First-principles data

We ran PBEsol+DMFT on Lu₂HfIr₃Co₃In₃ [Imm2] (remark: not the ground state) and found that its maximum long-time d-shell magnetic moment in the paramagnetic phase is 0.620 Bohr magnetons, its instantaneous d-shell moment (maximum over sites) is 1.528 Bohr magnetons and its quasiparticle mass enhancement is 2.118.

When Hf₃Ru₂Pt [P4/mmm] (on the lattice of Hf3Ru2Ni) is calculated with PBEsol+DMFT, the maximum long-time d-shell magnetic moment in the paramagnetic phase is 0.068 Bohr magnetons, the instantaneous d-shell moment (maximum over sites) is 1.463 Bohr magnetons and the quasiparticle mass enhancement is 1.046.